DFT results

Calculations on InBN<sub>2</sub> (space group P3m1) with PBE+SOC yield an electron band mass of 0.18 m_e.

With GGA-PBEsol, we obtain for HfCa<sub>4</sub>N<sub>4</sub> (space group P-1) (-2% (100) biaxial strain) an electron band mass of 0.40 m_e.

Calculations on AlSc<sub>2</sub>InN<sub>4</sub> (space group P2/m) with GGA-PBEsol yield an electron band mass of 0.48 m_e.

With GGA-PBE, we obtain for CaCrO4 (space group I41/amd) an electron band mass of 1.40 m_e.

With GLLB-SC, we obtain for SnRbCsF<sub>6</sub> (space group P3m1) (+2% equibiaxial strain in (10-10), other strain components zero) an electron band mass of 0.88 m_e.

With GGA-PBEsol, we obtain for AlGa<sub>4</sub>InAs<sub>6</sub> (space group P3m1) (uniaxial strain ∥ [0001]: -1.5%) (remark: doubtful: the gap is so narrow that the bands may be inverted) an electron band mass of 0.14 m_e.

With LDA, we obtain for an atomically thin sheet of platinum ditelluride (PtTe<sub>2</sub>) (remark: doubtful) an electron band mass of 0.36 m_e.

With LDA, we obtain for Hf<sub>3</sub>ZrO<sub>8</sub> (space group Cmmm) (+3.6% shear, axes [001] and [100]) an electron band mass of 0.80 m_e.

Calculations on Zn<sub>4</sub>Se<sub>3</sub>Te (space group P3m1) with GGA-PBE yield an electron band mass of 0.10 m_e.

With LDA, we obtain for AgK<sub>2</sub>I<sub>3</sub> (space group P-3m1) an electron band mass of 0.26 m_e.

With r²SCAN, we obtain for an atomically thin sheet of Ga<sub>2</sub>SeS (isotropic in-plane strain of -0.5%) an electron band mass of 0.50 m_e.

With r²SCAN, we obtain for Sr2HfTiO6 (space group Pmm2) an electron band mass of 1.35 m_e.

Calculations on In2AlP2As (space group P3m1) (+3% biaxial strain in the (0001) plane) with AM05 yield an electron band mass of 0.04 m_e.

Calculations on zirconium titanate (ZrTiO<sub>4</sub>) (space group Pc) with SCAN (remark: doubtful) yield an electron band mass of 1.84 m_e.

Calculations on SiWO<sub>5</sub> (space group Pm) (+1.5% (001) biaxial strain) with rev-vdW-DF2 (remark: doubtful) yield an electron band mass of 2.44 m_e.

Calculations on GaB<sub>5</sub>N<sub>6</sub> (space group P-62m) with LDA yield an electron band mass of 0.96 m_e.

Calculations on SnZnO2 (space group P4mm) with PBE+D3(BJ) (remark: doubtful) yield an electron band mass of 0.32 m_e.

Calculations on CaCO3 (space group Pnma) with PBE+D3(BJ) yield an electron band mass of 1.40 m_e.

With GFN1-xTB (tight binding), we obtain for AlB5N6 (space group Amm2) (remark: doubtful: it relaxed to a cell whose proportions differ from the given one's by over 8%) an electron band mass of 1.12 m_e.

With PBE+D3(BJ), we obtain for Ga<sub>4</sub>TeSe<sub>2</sub>S (space group P3m1) an electron band mass of 0.12 m_e.

With PBEsol+D3, we obtain for Cd<sub>2</sub>CaAs<sub>2</sub> (space group P-3m1) (-1.5% equibiaxial strain in (0001), other strain components zero) an electron band mass of 0.06 m_e.

With revPBE, we obtain for B<sub>6</sub>Sb (space group R-3m) an electron band mass of 0.22 m_e.

Calculations on alpha-GaPO4 (space group P3121) with GGA-PBE yield an electron band mass of 0.52 m_e.

Calculations on HfSi3O8 (space group C2/m) with rSCAN yield an electron band mass of 0.97 m_e.

With r²SCAN, we obtain for GeSi<sub>3</sub>O<sub>8</sub> (space group P2/m) (using the SnSi<sub>3</sub>O<sub>8</sub> cell parameters) an electron band mass of 0.40 m_e.

Calculations on Al<sub>2</sub>BiLaO<sub>6</sub> (space group P4/nbm) with r²SCAN yield an electron band mass of 0.59 m_e.

Calculations on TiSiC<sub>2</sub> (space group P6<sub>3</sub>mc) with GGA-PBEsol yield an electron band mass of 0.64 m_e.

Calculations on K<sub>3</sub>Sb<sub>2</sub>Cl<sub>9</sub> (space group P321) with GGA-PBEsol yield an electron band mass of 0.91 m_e.

Calculations on SnPbO<sub>2</sub> (space group Cmc2<sub>1</sub>) (at 1.5 GPa) with r2SCAN+rVV10 (remark: doubtful: the k-points may have missed a band edge, or a crossing of bands) yield an electron band mass of 0.29 m_e.

With AM05, we obtain for BeCd2HgTe4 (space group Pm) (-1.5% biaxial strain in the (010) plane) an electron band mass of 0.07 m_e.

Calculations on Pb<sub>2</sub>CdMgO<sub>4</sub> (space group Pm) (+3.6% shear, axes [001] and [010]) with mBJ yield an electron band mass of 0.65 m_e.

With WC, we obtain for zinc-blende aluminium arsenide (-1% (001) biaxial strain) an electron band mass of 0.31 m_e. Experiment gives unstrained AlAs (F-43m) an electron mass of 0.71 m_e (low temperature).